DFT results

## ScBi3Se6 (No. 11)
r2SCAN+SOC results
valence spin splitting: 0.00 meV
valence spin splitting coefficient α: 0.00 eV Å
conduction spin splitting: 0.00 meV
conduction spin splitting coefficient α: 0.00 eV Å

## HfLi2Br6 (No. 162)
r2SCAN+SOC results
valence spin splitting: 0.00 meV
valence spin splitting coefficient α: 0.00 eV Å
conduction spin splitting: 0.00 meV
conduction spin splitting coefficient α: 0.00 eV Å

## CeNa3Br6 (No. 5)
r2SCAN+U results
electron density of states mass: 35 m_e
effective density of conduction states at 300 K: 5.1e+21 per cm³
distance to the next conduction band of its spin: 0.00 eV
distance to the conduction bottom of the other spin: 0.85 eV
hole density of states mass: 24 m_e
effective density of valence states at 300 K: 2.9e+21 per cm³

## SnPt2Y (No. 11)
r2SCAN meta-GGA results
mean Bader charge (Y): 1.83 e
mean Bader charge (Pt): -1.25 e
mean Bader charge (Sn): 0.67 e

## NbBrCl3 (No. 12)
r2SCAN+rVV10 results
elastic constant (C11): 29.4 GPa
elastic constant (C12): 8.1 GPa
elastic constant (C13): 4.2 GPa
elastic constant (C22): 88.7 GPa
elastic constant (C23): 8.7 GPa
elastic constant (C33): 29.8 GPa

## NbHTeS (No. 160)
r2SCAN+rVV10 results
hole mass (in the ab plane): 0.61 m_e
hole mass (along c): 0.89 m_e

## LiNiAsO4 (Imma)
r2SCAN+U results
electron mass (along a): 0.38 m_e
electron mass (along b): 0.46 m_e
electron mass (along c): 0.47 m_e

## CuPt2Ni7 (No. 2)
r2SCAN meta-GGA results
elastic constant (C45): 22.4 GPa
elastic constant (C46): 17.2 GPa
elastic constant (C56): 7.0 GPa

## Na3Fe3P4O16 (No. 15)
r2SCAN+U results
largest spin moment within a sphere: 4.02 μB
best other order less best altermagnet: -4.2 meV per magnetic atom

## In3Sc5Ca (No. 193)
r2SCAN meta-GGA results
site moments (In): -0.04 μB

## Pt5PdMg6 (No. 65)
r2SCAN meta-GGA results
colour CIELAB (L*): 83
colour CIELAB (a*): 2
colour CIELAB (b*): 2
colour CIELAB (C*): 3

## Pa2Ba2O7 (No. 74)
r2SCAN shifted to the HSE06 gap results
refractive index at 589 nm (along a): 1.94
refractive index at 589 nm (along b): 1.95
refractive index at 589 nm (along c): 1.97

## IrCaSr2O6 (No. 225)
HSE06 hybrid DFT results
calculated least direct gap: 1.77 eV

## Zr3Hf (No. 194)
r2SCAN meta-GGA results
interband ε2 (0.5 eV): 29
interband ε2 (0.75 eV): 54
interband ε2 (1 eV): 42
interband ε2 (1.25 eV): 37
interband ε2 (1.5 eV): 35
interband ε2 (2 eV): 29

## Ga4PtRhY2 (No. 38)
r2SCAN meta-GGA results
resistivity times mean free path along worst axis: 20.0 ×10⁻¹⁶ Ω m²

## RaCr2P4O14 (No. 2)
r2SCAN+U results
sizes of spin moments (with spin-orbit coupling, Cr): 2.42 μB